Calculated properties

Compound, Space group, Functional, Softest optical mode frequency at q = 0 (negative if unstable) [cm⁻¹]
Ca2HfSe4, P21/m, PET-OMat-S (machine-learned potential), -57.34